DFT results

formula & space group & system & method & remark & result \\
\hline
TiN(111) slab capped by a complete layer of NH in place of the next N plane & - & C atom (bonded to 2 C and O) of intact adsorbed hexafluoroacetylacetone (enol), surface coverage 1.08 nm⁻² & r2SCAN+rVV10 & an idealized termination; a bond of the surface opens & shortest bond length C-C 1.35 Å; longest bond length C-C 1.49 Å; bond length C-O 1.36 Å; height above the adsorbate-free surface's top heavy atom 3.3 Å \\
reaction MoO2(acac)2* + H* → MoO2(acac)* + Hacac* on Mo(111) & - & Hacac: acetylacetone (enol), acac: acetylacetonate & RPBE//rev-vdW-DF2 & this method puts whole depositions too far uphill & reaction energy (each species adsorbed separately) 0.09 eV \\
a-Al$_2$O$_3$ (7.2 OH/nm²) & - & N atom (in C16H41N4Ta; bonded to 2 C and Ta) of reacted Ta(NtBu)(NEt2)3 (turned into C16H41N4Ta (with H2 from the slab, on O)), surface coverage 0.45 nm⁻² & r2SCAN+rVV10 & one small patch, and a learned potential made the glass; the surface is metastable, as it has a lower form; other products may be lower & shortest bond length N-C 1.47 Å; longest bond length N-C 1.48 Å; bond length N-Ta 1.96 Å; height above the adsorbate-free surface's top heavy atom 2.3 Å \\
HCHO(ads) → HCO(ads) + H(ads) on Ir(111) at a Cl precoverage of 7.8 nm⁻² & - & supercell area of 1.03 nm² & harmonic transition-state theory on rev-vdW-DF2 & this method missed its lab check on clean surfaces' barriers; the layer rearranges into a higher form than its reference, and a lower one may exist; the search may have missed a lower arrangement of the layer; any barrier to entering the layer is left out & log10 of the reaction probability per collision from the gas (300 °C, if the layer doesn't block it) -4.2 \\
ScF3(100) at its fivefold site & - & reaction Sc(CH3CN)* + CH3CN(g) → Sc(CH3CN)2* at a top Sc atom (originally bonded to 5 F), 1.62 nm² cell & RPBE//r2SCAN+rVV10 & not checked against measurements; a state may be metastable; includes a rearrangement of the surface & reaction energy of the ligand's uptake 0.41 eV \\
sphalerite (ZnS) & - & $\mathrm{Ag_{Zn}}$-$\mathrm{H_{i}}$, lowest formation energy configuration for each q & HSE06 & not checked against measurements & lowest principal value of the elastic dipole (positive if it expands the crystal) (charge 0) 6.9 eV; middle principal value of the elastic dipole (positive if it expands the crystal) (charge 0) 7.8 eV; highest principal value of the elastic dipole (positive if it expands the crystal) (charge 0) 7.8 eV \\
regular O atom (as a self-trapping site) near the interface of amorphous HfO2 on amorphous In3GaZn2O8 & - & d = 1.3 Å from interface 1 into a-In$_3$GaZn$_2$O$_8$, first shell 1 Hf / 2 In & TASK & one site in one model; shallow levels aren't counted & stable charge across the gap of amorphous In3GaZn2O8 0.00 e \\
HfZrO$_4$ & Cmmm & $\mathrm{Re_{Zr}}$ defect & HSE06 & - & distance from the Re atom to its nearest neighbour, O (charge 0) 2.04 Å; displacement of the Re atom from the lattice site (charge 0) 0.00 Å; distance from the Re atom to its nearest neighbour, O (charge -1) 2.06 Å; displacement of the Re atom from the lattice site (charge -1) 0.00 Å; distance from the Re atom to its nearest neighbour, O (charge -2) 2.07 Å; displacement of the Re atom from the lattice site (charge -2) 0.18 Å \\
zero-bias MIM junction of FE HfO$_2$(111) (Pca2_1) with Ru(0001) on both sides & - & 6 cation planes thick, hcp Ru strained to fit the film, abrupt single-domain model, polarization counted from cubic fluorite, with 1/2 O removed for each outermost cation at its top interface & PBEsol with a finer k-mesh on r2SCAN+rVV10 geometries & not checked against measurements & energy difference between the polarities (polarized up minus down) -0.10 J/m² \\
3C-SiC & F$\bar{4}$3m & $\mathrm{Ca_{C}}$ defect, q = +2, Ca displaced from the lattice site after relaxation & HSE06 & from a small supercell, whose images affect the defect strongly & distance from Ca to Si (the 2 nearest Si among the neighbors of Ca and of its starting site) 2.42 Å; stretching force constant between Ca and Si (the 2 nearest Si among the neighbors of Ca and of its starting site) 11.5 eV/Å²; distance from Ca to C (the 4 nearest C among the neighbors of Ca and of its starting site) 2.52 Å; stretching force constant between Ca and C (the 4 nearest C among the neighbors of Ca and of its starting site) 2.0 eV/Å²; distance from Ca to Si (the 3rd to 4th nearest Si among the neighbors of Ca and of its starting site) 2.72 Å; stretching force constant between Ca and Si (the 3rd to 4th nearest Si among the neighbors of Ca and of its starting site) 6.3 eV/Å² \\
regular near-interface Si-N bond for nitrided SiO$_2$ on polar-face 4H-SiC & - & 0.3 Å into the amorphous SiO2 from interface 1, the Si face, (0001), of 4H-SiC against nitrided SiO2, total charge 0, reaction: Si-N + HF → Si-F + H-N & r2SCAN & one path at one site in one model; an end point may not be fully relaxed; not checked against measurements & energy of the final state relative to the neutral site alone and HF in the gas 0.86 eV \\
monoclinic HfO2 & P21/c & Ta on Hf's site next to interstitial H, net spin 0 μB at charge 0 and 1 μB at charge -1 & HISS & such values missed their lab check & vertical emission energy if radiative (electron capture at charge 0) 0.06 eV; vertical photoionization energy (electron release from charge -1) 2.01 eV \\
hydroxylated hexagonal La$_2$O$_3$(0001) with a surface OH concentration of 10.0 × 10¹⁴ cm⁻² & - & Al atom (in AlClHO; bonded to O and Cl, and to 2 O of the surface) of the adsorbed product of the step O-AlCl2* + H2O → O-AlCl(OH)* + HCl (earlier: AlCl3 monomer binds at O-H and loses Cl as HCl), surface coverage 0.83 nm⁻² & HSE06 ΔSCF on r2SCAN+rVV10 geometries & its lab check passed, but had no case like this; one of several forms of this termination; the surface is metastable, as it has a lower form; its calibration, in a metal, may not carry over; the product may have lower forms; a little less sure, as it converged slowly & core-level Al 2p3/2 binding energy (from the vacuum level of the adsorbate-free surface, calibrated to one measured line) 77.44 eV \\
La interstitial in a-Ru$_{72}$B$_{28}$ & - & relaxed from the largest voids, site-averaged & PBEsol on r2SCAN geometries & the same calculation in r2SCAN missed its lab check; a learned potential made the glass; some hops end in hardly any well; other atoms move most in some hops; single hops understate the barrier to diffusion & barrier of the easiest single hop 2.95 eV \\
clean Ni(111) single-crystal surface & - & ordered monolayer of the amine C12H27N (R-NH2 → RNH2*, R = dodecyl), grafting density 4.81 molecules/nm², 1 per simulation cell & BEEF-vdW on rev-vdW-DF2 geometries & this kind of calculation missed its lab check; such changes were mostly too negative & change in work function on coating -3.07 eV \\
GaN(10$\bar{1}$0) surface with one NH$_2$ on every surface Ga atom and one H on every surface N atom & - & etch step *Ga + *NH2 + HF(g) → *Ga-F + NH3(g) (HF turning NH2 into NH3; once the site has reacted with 1 HF), cell area 0.99 nm² & rev-vdW-DF2//r2SCAN+rVV10 & not checked against measurements; a barrierless path may exist; a higher saddle may lie on the way; a lower path may exist; the saddle covers only a later part of the step; the saddle covers only part of the step; the saddle may be that of another motion & reverse barrier (from the adsorbed products) 1.20 eV \\
monoclinic ZrO$_2$ & - & $\mathrm{Al_{Zr}}$-$\mathrm{C_{O}}$, charge 0, spin 1/2, on the O site with 3 Zr at a mean 2.09 Å, about C1 symmetry, nucleus: O with 3 Zr at 2.10 to 2.19 Å, 2.76 Å from the atom with the most spin & HSE06 & this charge is never the stable one & principal ¹⁷O hyperfine value (smallest in size) -8.49 MHz; principal ¹⁷O hyperfine value (middle in size) -8.61 MHz; principal ¹⁷O hyperfine value (largest in size) -24.5 MHz; core-polarization part of the isotropic ¹⁷O hyperfine coupling 4.16 MHz \\
AlN(10$\bar{1}$0) with one NH$_2$ on each surface Al atom and one H on each surface N atom & - & C atom (in C2H8AlN2; bonded to 2 H, C and Al) of the adsorbed product of the step N-AlEt2* + N2H4 → N-AlEt(NHNH2)* + C2H6 (earlier: AlEt3 monomer binds at N-H and loses Et as C2H6), surface coverage 1.08 nm⁻² & r2SCAN+rVV10 & the product may have lower forms & bond length C-H 1.10 Å; bond length C-C 1.54 Å; bond length C-Al 2.00 Å; height above the adsorbate-free surface's top heavy atom 1.4 Å \\
V_O close to the interface in SiO$_2$/Si(001) model 3 & - & 5.7 Å into the amorphous SiO2 from interface 1, total charge 0, reaction: Si-Si + a free H atom → Si• + H-Si, or a bridge of H & r2SCAN+rVV10 + transition-state theory with a kT/h prefactor & one path at one site in one model; not checked against measurements & log10 of the zero-point-corrected reverse rate per second (at 125 °C) -6.0; log10 of the zero-point-corrected reverse rate per second (at 400 °C) 1.9 \\
an O vacancy with added H near the interface of amorphous HfO2 on amorphous InGaZnO4 & - & 2.0 Å into the amorphous InGaZnO4 from interface 2 & HISS & one site in one model; a nearby site is lower; a lower state of another sort isn't counted; a lower structure may be missing; the passivant doesn't stay bonded at the defect; its depth differs with its charge; not checked against measurements & binding energy (positive if bound) relative to a free H atom (charge +2 before and after) 1.80 eV; binding energy (positive if bound) relative to a free H atom (Fermi level at the CBM of amorphous InGaZnO4) 2.52 eV \\
outward diffusion of B at the Ru(10-11) surface & - & 1.5 B atoms/nm², from its most stable site up to 2.15 Å deep to that on the surface & rev-vdW-DF2 & not checked against measurements; a host atom moved far off its site & overall barrier (without zero-point energy) 0.43 eV; zero-point correction to the barrier -0.02 eV; rate prefactor (300 °C) 7.5e+12 s⁻¹ \\
Be/Zr co-substituted wurtzite GaN with cation-site fractions of 25% Be and 25% Zr & - & zero stress, one Ga$_{24}$Be$_{12}$Zr$_{12}$N$_{48}$ SQS supercell, coherent switching path through the planar layered-hexagonal structure & r2SCAN+rVV10 & this method missed its lab check; real films switch at far lower fields & intrinsic coercive field from the path's steepest slope (forward) 23.6 MV/cm; intrinsic coercive field from the path's steepest slope (backward) 20.2 MV/cm \\
β-Si$_3$N$_4$(0001) with a mixed termination of 6.0 OH nm⁻² and 6.0 NH nm⁻² & - & etch step (*N)2(*NH)Si(OH) + HF(g) + HF(g) → (*N)(*NH)SiF(OH) + *NH + HF(g) (HF breaking the Si-N back bond (to *N), with a second HF as the proton's relay), cell area 1.50 nm² & HSE06-D3(BJ)//r2SCAN+rVV10 with a ωB97M-V cluster correction & r2SCAN+rVV10 missed its lab check on barriers; a higher saddle may lie on the way; the saddle may be that of another motion; the surface is metastable, as it has a lower form & activation barrier (from the adsorbed state) 1.30 eV; transition-state energy (relative to the separated reactants) 0.23 eV; reverse barrier (from the adsorbed products) 0.77 eV \\
second reaction intermediate of Si-O bond breaking in the wet etching of SiGe by aqueous HF$_2$⁻ (cluster model SiH$_2$(GeH$_3$)-OH) & - & 3 further explicit waters, etchant at 1 mol/L, associative path; at this point: adduct & ωB97M-V/SMD//B3LYP-D4 & - & Si-O Wiberg bond order (bond to the leaving group) 0.33; intrinsic atomic orbital charge on the central Si 0.95 e; intrinsic atomic orbital charge on the leaving O -0.75 e; Si-F Wiberg bond order (new bond) 0.46 \\
amorphous In-Ga-Zn oxide (In:Ga:Zn = 4:1:1) & - & O atom (bonded to 4 In; 3.60 Å from the defect) at an O vacancy holding one H (charge -1; as H on metal; the missing O was bonded to 4 In; nearest metals In at 1.9 Å, In at 1.9 Å, In at 2.2 Å, In at 2.7 Å and In at 3.9 Å) & HSE06 on r2SCAN geometries & such values missed their lab check; a learned potential made the glass; it may ionize in a larger cell; metals trap two of the electrons, and in HSE06 such forms are almost never as stable as charge +1; the sign means little, as η is near 1 & quadrupole coupling C_Q of ¹⁷O -3.35 MHz \\
reaction Al(CH3CH(CH2)CH3)3* + ZrCpCl3* → Al(CH3CH(CH2)CH3)3Cl* + ZrCpCl2* on Al-terminated D023-ZrAl3(110) & - & - & harmonic transition-state theory on r2SCAN+rVV10//rev-vdW-DF2 & the same calculation in rev-vdW-DF2 missed its lab check on barriers; only an estimate, as no saddle converged; a reactant or product has no intact minimum & log10 of the backward rate constant in s⁻¹ (300 °C, per site at unit coverages) 4.7 \\
Zn-substituted 4H-SiC (P63mc, 2.78% of Si atoms replaced, dopant density 1.3×10²¹ cm⁻³) & - & dopants: neutral and periodic, site: hexagonal, neighbors: 4 C, lattice: undoped r2SCAN, site symmetry: 3m, SOC: off & r2SCAN & not checked against measurements; another form is close in energy, and other methods may prefer it; the valence band edge is ill-defined & shift on doping of the lowest level into which the valence band edge splits (majority spin) -0.291 eV; spectral weight of the lowest level into which the valence band edge splits (majority spin) 34 %; shift on doping of the second-lowest level into which the valence band edge splits (majority spin) 0.187 eV; spectral weight of the second-lowest level into which the valence band edge splits (majority spin) 63 % \\
reaction of MoCl$_3$F with HF to form MoCl$_2$F$_2$ and HCl in the gas phase & - & - & PBE0-D3(BJ)//ωB97X-D3(BJ) & the same calculation in ωB97M-V missed its lab check on transition metals' reaction enthalpies & reaction enthalpy at 298 K 18.4 kJ/mol \\
iPrOH adsorbed on hydroxylated wurtzite ZnO(0001), with 5.6 bridging OH per nm² & - & coverage 0.92 per nm², reacted: split into C3H7O (on Zn) and H (on O), 1 O-H bond opened & rev-vdW-DF2//r2SCAN+rVV10 & not checked against measurements; the slab has an unscreened polarization field; other products may be lower & reactive adsorption energy from the gas (negative if exothermic) -1.30 eV \\
Mn on the Ni site at the coincidence interface between NiAl(110) and Ta-terminated TaN(0001) in the WC structure & - & Γ = 1/1.51 atoms/nm², 13:20 interface supercell, twisted by 16.1°, TaN lattice strained 1.5% and -0.6% & r2SCAN & not checked against measurements; an idealized interface, with no sites tried inside the TaN; the host has moments that may be an artifact; the conductor would break within itself first & free-surface segregation energy from a substitutional site in bulk NiAl (negative if bound) (solute on the TaN fracture surface) -0.33 eV \\
the gas-phase ligand exchange SnHCl3 + SiH4 → SnH2Cl2 + SiH3Cl & - & - & r2SCAN-D4//ωB97X-D3(BJ) & not checked against measurements & activation enthalpy at 298 K (from separated reactants, singlet path) 127.4 kJ/mol \\
free-standing 1T-SnS$_2$ monolayer with N at the S site & - & - & dielectric-dependent range-separated hybrid r2SCAN & such values missed their lab check & transition level above valence band (+2/0) 0.75 eV; transition level below conduction band (+2/0) 2.83 eV; transition level relative to the vacuum level (+2/0) -7.27 eV \\